First-principles data

Within PBEsol, Ge substituting for Ga (site 3 of 4) in Ga6As5Sb [R3] (1 in 12) is found to have a lattice constant a of 7.033 Å, a lattice constant c of 20.02 Å, a mean distance from the doped site to its 4 nearest neighbours of 2.556 Å and a change in volume per atom of 0.939 %.

O at the P position (O_P) in NaCl-type cerium monophosphide (1 in every 16 substituted) was studied in PBEsol, where its lattice constant a equals 5.668 Å, its mean distance from the doped site to its 6 nearest neighbours equals 2.703 Å and its change in volume per atom equals -2.270 %.

Within PBEsol, monoclinic ordered Sn0.5Ge0.5P0.5As0.5 [Cm] is found to have a lattice constant a of 6.994 Å, a lattice constant b of 3.744 Å and a lattice constant c of 6.997 Å.

zinc-blende GaSb [F-43m] was studied in r²SCAN, where its lattice constant a equals 6.130 Å. When it is measured, a = 6.096 Å (zincblende, 298 K).

Within PBE+D3(BJ), Se substituting for Te (site 3 of 4) in MoTe2 [P21/m] (1 in 16) is found to have a lattice constant a of 6.321 Å, a lattice constant b of 3.451 Å, a lattice constant c of 13.30 Å, a mean distance from the doped site to its 3 nearest neighbours of 2.522 Å and a change in volume per atom of -0.837 %.

Within PBEsol, cubic ordered Mg0.75Zn0.25S [Pm-3m] is found to have a lattice constant a of 5.140 Å, a density of 3.259 g/cm³, a mean distance to the nearest neighbour of 2.570 Å and a mean distance from S to its 6 nearest neighbours of 2.570 Å.

Ta2S5 [C2/m] was studied in PBE+D3(BJ), where its lattice constant a equals 15.32 Å, its lattice constant b equals 3.391 Å, its lattice constant c equals 5.646 Å, its density equals 6.151 g/cm³, its mean distance to the nearest neighbour equals 2.405 Å and its β of the conventional cell equals 106.0 °.

Within PBE, Al substituting for Ga in Nb2GaC MAX phase [P63/mmc] (25% Al) is found to have a lattice constant a of 3.131 Å, a lattice constant c of 13.71 Å, a mean distance from the doped site to its 12 nearest neighbours of 3.004 Å and a change in volume per atom of 0.055 %.